Calculated properties

[GGA-PBE] Ge2STe (No. 6), (001) in-plane biaxial strain of +1.6%, no out-of-plane cell relaxation: lowest Γ-point phonon frequency excluding acoustic modes (imaginary reported as negative) = 61.93 cm⁻¹
[GGA-PBE] ZrHf2O6 (No. 71): volume per atom = 11.0 Å³ per atom
[GFN1-xTB (tight binding)] body-centered cubic Sn, 0.5 GPa: enthalpy difference with respect to the Pm-3m structure = -690.1 meV per atom
[GGA-PBE] Ti2N2O (No. 9), (001) in-plane biaxial strain of -3.6%, no out-of-plane cell relaxation: calculated band gap = 1.50 eV
[PET-OMAD-S (machine-learned potential)] β-brass (ZnCu) (No. 221), 10 GPa (remark: without LO-TO splitting): highest-frequency Γ mode without LO–TO splitting = 239 cm⁻¹
[PBE+D3(BJ)] Sb4As3I3 (No. 12), (001) biaxial strain, ε = -1%: electronic density of states near the Fermi level (within about 0.2 eV) = 0.444 states/eV per atom, strain energy = 1.027 meV per atom, mean in-plane stress (negative in compression) = -0.497 GPa
[r²SCAN] GeZr2O6 (No. 21): calculated direct band gap = 5.212 eV
[GGA-PBEsol] LiNaS2 (No. 194): bulk modulus = 33 GPa
[GGA-PBEsol] RbB3C5 (No. 38): lattice parameter a = 5.713 angstrom, unit-cell edge length b = 4.910 angstrom, cell length c = 9.535 angstrom, crystal density = 2.209 g/cm³, average distance from each atom to its closest neighbor = 1.644 angstrom
[GGA-PBEsol] VGe2 (No. 139), 3 GPa: electronic density of states near the Fermi level (within about 0.2 eV) = 0.417 states/eV per atom, average band velocity magnitude at E_F = 4.892 10⁵ m/s
[GGA-PBE] Y2Mg3As4 (No. 215): hole effective mass (harmonic mean over directions) = 0.488 m_e
[PET-MAD-S 1.6 (machine-learned potential)] BiCuCs2I6 (No. 123): bulk modulus = 20 GPa